DFT results

the gas-phase dissociative electron attachment e⁻ + BMe(AsH3) → B(AsH3) + CH3⁻; B2GP-PLYP-D3(BJ)//ωB97X-D3(BJ) (remark: not checked against measurements; a ground state's spin is unsure); reaction threshold energy from thermochemistry at 0 K 3.74 eV
gas-phase dissociative electron attachment e⁻ + SnCl(NMe2) → SnCl⁻ + NMe2; ωB97M-V//ωB97X-D3(BJ) (remark: not checked against measurements); reaction threshold energy from thermochemistry at 0 K 1.42 eV
gas-phase ion-pair formation e⁻ + AlMe(SiMe3) → AlMe⁺ + SiMe3⁻ + e⁻; CCSD(T)//ωB97X-D3(BJ) (remark: not checked against measurements); reaction threshold energy from thermochemistry at 0 K 8.32 eV
gas-phase dissociative electron attachment e⁻ + InHEt2 → InEt2 + H⁻; B2GP-PLYP-D3(BJ)//ωB97X-D3(BJ) (remark: not checked against measurements); reaction threshold energy from thermochemistry at 0 K 2.37 eV
the gas-phase ion-pair formation e⁻ + C6H5F → C6H4F⁺ (SMILES Fc1[c]cccc1) + H⁻ + e⁻, parent molecule: fluorobenzene; CCSD(T)//ωB97X-D3(BJ) (remark: not checked against measurements); reaction threshold energy from thermochemistry at 0 K 13.20 eV
gas-phase ion-pair formation e⁻ + Ga(O)Me → GaO⁻ + CH3⁺ + e⁻; r²SCAN-D4//ωB97X-D3(BJ) (remark: not checked against measurements); reaction threshold energy from thermochemistry at 0 K 10.44 eV
gas-phase dissociative attachment (e + Pt(CO)2(PH3) → PH3 + Pt(CO)2⁻); PBE0-D3(BJ)//ωB97X-D3(BJ) (remark: not checked against measurements); reaction threshold energy from thermochemistry at 0 K -0.06 eV
the gas-phase dissociative electron attachment e⁻ + ZrCl2(NH2)2 → ZrCl2(NH2)⁻ + NH2; PBE0-D3(BJ)//ωB97X-D3(BJ) (remark: not checked against measurements); reaction threshold energy from thermochemistry at 0 K 3.38 eV
PH⁻ formation by electron attachment to gas-phase PHBr with loss of a neutral bromine atom; ωB97M-V//ωB97X-D3(BJ) (remark: not checked against measurements); reaction threshold energy from thermochemistry at 0 K 1.71 eV
electron-impact fragmentation of FeBr(CO)4 gas into the anion FeBr(CO)3⁻ and the cation CO⁺; PBE0-D3(BJ)//ωB97X-D3(BJ) (remark: not checked against measurements; the double hybrid and the other functionals disagree); reaction threshold energy from thermochemistry at 0 K 12.32 eV
electron-impact cracking of WHCl5 gas to WHCl4⁺ + Cl + 2e⁻; ωB97M-V//ωB97X-D3(BJ) (remark: not checked against measurements); reaction threshold energy from thermochemistry at 0 K 10.37 eV
the gas-phase ion-pair formation e⁻ + GaHCl2 → GaCl2⁺ + H⁻ + e⁻; ωB97M-V//ωB97X-D3(BJ) (remark: not checked against measurements); reaction threshold energy from thermochemistry at 0 K 10.64 eV
gas-phase dissociative electron attachment e⁻ + TiCp(NH2)3 → TiCp(NH2)2 + NH2⁻; ωB97M-V//ωB97X-D3(BJ) (remark: not checked against measurements); reaction threshold energy from thermochemistry at 0 K 2.34 eV
gas-phase dissociative ionization e⁻ + Al(allyl)2 → Al(allyl)⁺ (rearranged) + allyl + 2 e⁻; r²SCAN-D4//ωB97X-D3(BJ) (remark: not checked against measurements); reaction threshold energy from thermochemistry at 0 K 8.82 eV
gas-phase dissociative attachment (e + PtBr2(CO) → CO + PtBr2⁻); B2GP-PLYP-D3(BJ)//ωB97X-D3(BJ) (remark: not checked against measurements); reaction threshold energy from thermochemistry at 0 K -1.70 eV
dissociative ionization of gaseous Zn(GeH3)Cl into Zn(GeH3) + Cl⁺ + 2 e⁻ by electron impact; r²SCAN-D4//ωB97X-D3(BJ) (remark: not checked against measurements); reaction threshold energy from thermochemistry at 0 K 17.56 eV
the gas-phase dissociative ionization e⁻ + SBr2 → SBr + Br⁺ + 2 e⁻; CCSD(T)//ωB97X-D3(BJ) (remark: not checked against measurements); reaction threshold energy from thermochemistry at 0 K 13.68 eV
gas-phase dissociative ionization e⁻ + GaCl2(NEt2) → GaCl2⁺ + NEt2 + 2 e⁻; B2GP-PLYP-D3(BJ)//ωB97X-D3(BJ) (remark: not checked against measurements); reaction threshold energy from thermochemistry at 0 K 11.35 eV
reaction BH2(AsH3)(g) + e⁻ → BH(AsH3)⁺(g, rearranged) + H⁻(g) + e⁻; B2GP-PLYP-D3(BJ)//ωB97X-D3(BJ) (remark: not checked against measurements; the neutral has a lower form); reaction threshold energy from thermochemistry at 0 K 9.94 eV
gas-phase reaction e + YCl3(C2H4) → C2H4⁺ + YCl3 + 2e; ωB97M-V//ωB97X-D3(BJ) (remark: not checked against measurements); reaction threshold energy from thermochemistry at 0 K 11.04 eV
gas-phase ion-pair dissociation e⁻ + SiOBr → SiO⁺ + Br⁻ + e⁻; r²SCAN-D4//ωB97X-D3(BJ) (remark: not checked against measurements); reaction threshold energy from thermochemistry at 0 K 9.62 eV
electron-impact cracking of SiCl2I2 gas to SiCl2I⁺ + I + 2e⁻; PBE0-D3(BJ)//ωB97X-D3(BJ) (remark: not checked against measurements); reaction threshold energy from thermochemistry at 0 K 10.64 eV
gas-phase dissociative electron attachment e⁻ + HfCl4(SMe2) → HfCl4⁻ + Me2S; B2GP-PLYP-D3(BJ)//ωB97X-D3(BJ) (remark: not checked against measurements); reaction threshold energy from thermochemistry at 0 K -0.18 eV
gas-phase ion-pair dissociation e⁻ + SeOF → SeF⁺ + O⁻ + e⁻; r²SCAN-D4//ωB97X-D3(BJ) (remark: not checked against measurements); reaction threshold energy from thermochemistry at 0 K 12.86 eV